With DFT-HSE06, we obtain for a (1 0 0) slab of CaLaZn in I4mm (3.6 Å slab) a work function Φ of 2.80 eV.
Calculations on the (100) surface of Ti5Zn2Al in I4/mmm (5.9 Å film) with DFT-r2SCAN yield a work function Φ of 3.84 eV.
Calculations on Cu substituting for Ni (site 3 of 3) in Mn2Fe4Pt3Ni3 in P4mm (8.33% Cu) with DFT-r2SCAN yield an electronic density of states near the Fermi level (within about 0.4 eV) of 0.665 states/eV per atom, a spin polarisation in the vicinity of the Fermi level of -57.16 %, a total magnetic moment per cell of 94.52 μB and a maximum atom-resolved spin moment of 3.936 μB.
With DFT-r2SCAN, we obtain for Hf substituting for Ti (next to 7 Co and 7 Ti) in Ti4Co3 in R-3 (1 in 16) a substitution energy of 0.19 eV.
With DFT-PBEsol, we obtain for the (001) surface of Mo5Al3 in I4/mcm (11.1 Å film) a work function Φ of 4.48 eV.
Calculations on the point defect V_{Cu}× (9-fold site) in Cu2Te in C2/m (24-atom supercell, Te-rich conditions) with HSE06+D3(BJ) (remark: doubtful: it includes the strain energy of another functional's geometry) yield a defect formation energy of 0.40 eV.
Calculations on a (1 1 0) slab of Cr5Al in P4/mmm (4.1 Å slab) with PBEsol+DMFT yield a theoretical band-gap energy of 0.00 eV.
Calculations on the point defect Co_{Al} in B8 AlP (1 in every 18 substituted) with DFT-r2SCAN yield an electronic density of states near the Fermi level (within about 0.4 eV) of 0.151 states/eV per atom.
With DFT-r2SCAN, we obtain for Fe2CoSn in F-43m an electronic density of states near the Fermi level (within about 0.4 eV) of 0.725 states/eV per atom, a spin polarisation in the vicinity of the Fermi level of -52.30 % and a maximum atom-resolved spin moment of 2.955 μB.
With GW (G0W0@PBEsol), we obtain for PbClBr in Pnma a theoretical minimum vertical band gap of 4.418 eV.
With DFT-r2SCAN, we obtain for the point defect Al_{La}× in LaPtAlSi2 in I4mm (calculated in a cell of 45 atoms) a mean radial shift ⟨Δr⟩ of the defect's first neighbours (negative if inward) of -0.023 Å and a largest displacement magnitude among host-lattice atoms of 0.217 Å.
With MACE-MPA-0 (machine-learned potential), we obtain for Y3As2PO12 in C222 a V/N of 22.6 Å³/atom.